DFT results

RPBE gives a single Al adatom on Al(111) with Bi in a quarter of its top layer (remark: the same calculation in r2SCAN+rVV10 missed its lab check on metal adatoms; a lower site may have been missed; the adatom is metastable, as it's lower once it enters or rearranges the surface; the added element's arrangement is assumed) an adsorption energy referenced to the isolated gas-phase atom (negative if bound) of -2.455 eV.
RPBE gives a single Ag adatom on the Pt(100) surface (remark: the same calculation in r2SCAN+rVV10 missed its lab check on metal adatoms) an adsorption energy referenced to the isolated gas-phase atom (negative if bound) of -2.466 eV.
GGA-PBEsol gives isolated Ta(ads) on biaxially strained Cu(111) (ε = −3%, compressive) (remark: the same calculation in r2SCAN+rVV10 missed its lab check on metal adatoms) an adsorption energy referenced to the isolated gas-phase atom (negative if bound) of -4.534 eV.
rev-vdW-DF2 predicts that a lone boron adatom on otherwise adsorbate-free β-Mo₂N(001) (remark: not checked against measurements) has an adsorption energy referenced to the isolated gas-phase atom (negative if bound) of -6.912 eV.
RPBE predicts that a single W adatom on a coherently strained Ti bilayer on a substrate of Ta(110) (remark: the same calculation in r2SCAN+rVV10 missed its lab check on metal adatoms; the added element's arrangement is assumed) has an adsorption energy referenced to the isolated gas-phase atom (negative if bound) of -5.297 eV.
HSE06+D3(BJ)//r2SCAN+rVV10 predicts that Zr₁/h-BN monolayer (single adatom) (remark: the same calculation in r2SCAN+rVV10 missed its lab check on metal adatoms) has an adsorption energy referenced to the isolated gas-phase atom (negative if bound) of -1.045 eV.
rev-vdW-DF2 predicts that one Au adatom on monolayer WS₂ stretched biaxially by 1.5% (remark: the same calculation in r2SCAN+rVV10 missed its lab check on metal adatoms) has an adsorption energy referenced to the isolated gas-phase atom (negative if bound) of -0.831 eV.
HSE06+D3(BJ)//r2SCAN+rVV10 predicts that Bi/Cl/Si(100)-(2×1) (single Bi adatom, one Cl per dimer atom) (remark: the same calculation in r2SCAN+rVV10 missed its lab check on metal adatoms; the adatom is metastable, as it's lower once it enters or rearranges the surface) has an adsorption energy referenced to the isolated gas-phase atom (negative if bound) of -0.253 eV.
GGA-PBEsol gives a single Nb adatom on the Ir(100) surface (remark: the same calculation in r2SCAN+rVV10 missed its lab check on metal adatoms) an adsorption energy referenced to the isolated gas-phase atom (negative if bound) of -8.828 eV.
GGA-PBEsol predicts that a single Cr adatom on the Mg(0001) surface (remark: the same calculation in r2SCAN+rVV10 missed its lab check on metal adatoms) has an adsorption energy referenced to the isolated gas-phase atom (negative if bound) of -1.730 eV.
RPBE gives a single W adatom on Ru(0001) with 0.25 ML Pb substituted into the top layer (remark: the same calculation in r2SCAN+rVV10 missed its lab check on metal adatoms; the adatom is metastable, as it's lower once it enters or rearranges the surface; the added element's arrangement is assumed) an adsorption energy referenced to the isolated gas-phase atom (negative if bound) of -5.880 eV.